DFT results

With r2SCAN, we obtain for a (110)-oriented surface of monoclinic Ni₂GaAs in P2₁/c, no. 14 (non-spin-polarized) a work function of 4.84 eV.
With r2SCAN, we obtain for tetragonal SrAgF₄ in I4/mcm, no. 140 (remark: the magnetic order is undecided) a largest atomic moment of 0.58 μB, a magnetisation of 0.13 T and a lead of parallel spins over the best other order of -3 meV per magnetic atom.
Calculations on Cu2CdSiS4 in Pmn21 with AMSET (on r2SCAN's bands) yield a mobility of electrons in the cell of 213.1 cm²/(V s) and a mobility of holes in the cell of 21.3 cm²/(V s).
Calculations on a (100)-oriented surface of orthorhombic NaTi₂O₄ in Pnma, no. 62 with r2SCAN yield a surface energy of 0.88 J/m².
Calculations on HfMn6Sn6 in P6/mmm (double counting: fixed, kelvin: 600) with r2SCAN+DMFT at 600 K with a fixed double counting yield a magnetic ions' share of the states at the poorer edge of the gap by DMFT, taken as 0 if there is no gap or a wide band sets it of 0.00 %.
With DD-RSH-CAM with spin-orbit coupling, we obtain for orthorhombic KGeON in Pca2₁, no. 29 a calculated band gap of 6.02 eV.
With r2SCAN, we obtain for a (131)-oriented surface of orthorhombic SrLaAu₃ in Cmcm, no. 63 a surface energy of 0.69 J/m².
Calculations on the (0001) surface of Nb4Fe3 in P6/mmm with r2SCAN yield a surface energy of 2.58 J/m².